Computed values

We ran EAM (force field) on the (111) surface of L12 Ni3Fe (Pm-3m) (8.2 Å film) and found that its surface energy per unit area is 1.66 J/m².
We ran DFT (PBE) on a (11-20)-oriented rhombohedral CoPtSi4 surface (No. 166) (slab thickness = 7.7 Å) (remark: doubtful: it includes the strain energy of another functional's geometry) and found that its surface energy per unit area is 1.32 J/m².
We ran CHGNet 0.3.0 (machine-learned potential) on a (11-20)-oriented trigonal ordered InAs0.5Sb0.5 surface (No. 156) (slab thickness = 4.4 Å) and found that its surface energy per unit area is 0.15 J/m².
We ran MEAM (force field) on a (010)-oriented monoclinic Ni3Pd surface (No. 11) (slab thickness = 7.2 Å) and found that its surface energy per unit area is 1.85 J/m².
We ran DFT (PBE) on the (100) surface of epsilon-Ti2N (P42/mnm) (5.0 Å film) and found that its surface energy per unit area is 2.63 J/m².
When the (101) surface of Ir2ZnB2 (I4/mmm) (5.8 Å film) is calculated with LAK (remark: doubtful: it includes the strain energy of another functional's geometry), the surface energy per unit area is 1.77 J/m².
When a (001)-oriented orthorhombic InSc2N3 surface (No. 71) (slab thickness = 19.2 Å) is calculated with DFT-LDA (remark: doubtful: it includes the strain energy of another functional's geometry), the surface energy per unit area is 2.98 J/m².
When a (010)-oriented monoclinic InAlSc4N6 surface (No. 12) (slab thickness = 14.1 Å) is calculated with DFT (PBE) (remark: doubtful: it includes the strain energy of another functional's geometry), the surface energy per unit area is 2.52 J/m².
We ran PET-MAD-S 1.6 (machine-learned potential) on a (11-20)-oriented rhombohedral HfTiCN surface (No. 160) (slab thickness = 9.5 Å) and found that its surface energy per unit area is 3.50 J/m².
We ran DFT (PBEsol) on the (11-20) surface of Cd5STe4 (R3m) (9.0 Å film) and found that its surface energy per unit area is 0.24 J/m².
When a (10-10)-oriented AlZr2N MAX phase surface (slab thickness = 5.6 Å) is calculated with PET-OMAD-S (machine-learned potential), the surface energy per unit area is 1.97 J/m².
We ran revPBE on the (0001) surface of hexagonal lutetium (Lu) (No. 194) (slab thickness = 16.4 Å) (remark: doubtful: it includes the strain energy of another functional's geometry) and found that its surface energy per unit area is 1.03 J/m².
When a (110)-oriented tetragonal BiSnSr2P2 surface (No. 99) (slab thickness = 6.3 Å) is calculated with DFT (PBE), the surface energy per unit area is 0.33 J/m².
When the (11-20) surface of AgCuBr2 (R3m) (8.4 Å film) is calculated with DFT (PBEsol) (remark: doubtful: it includes the strain energy of another functional's geometry), the surface energy per unit area is 0.07 J/m².
When the (010) surface of InAl2As2Sb (Imm2) (8.5 Å film) is calculated with PET-OMat-S+D3(BJ) (machine-learned potential), the surface energy per unit area is 0.75 J/m².
When a (100)-oriented orthorhombic IrRu2 surface (No. 71) (slab thickness = 8.1 Å) is calculated with MACE-MPA-0 (machine-learned potential), the surface energy per unit area is 2.94 J/m².